DFT results

formula; symmetry; system; theory; remark; result
CrTi5N6; C2/m; -; PET-OMat-S (machine-learned potential); not the ground state; cell volume per atom 9.4 Å³/atom
Nb2Ta2CN3 (11-20) surface; P-3m1; 4.6 Å film; r²SCAN+SOC; -; electronic density of states near the Fermi level (within about 0.2 eV) 0.477 states/eV per atom
Mg6TeSe5; C2/m; -; HSE06; -; "theoretical density 4.330 g/cc; nearest-neighbor distance averaged over all atoms 2.705 angstrom; lattice constant a 6.798 angstrom; lattice parameter b 11.78 angstrom; length of lattice vector c 6.791 angstrom; lattice angle β of the conventional cell 109.5 degrees"
FeZr3N; Cmcm; aluminum atom occupying an iron lattice site (Al_Fe), 1 in 6; PBEsol; -; "lattice constant a 3.259 angstrom; lattice parameter b 11.17 angstrom; length of lattice vector c 8.692 angstrom; average distance from the dopant site to its 6 nearest neighbors 2.755 angstrom; per-atom volume change ΔV/V0 1.511 %"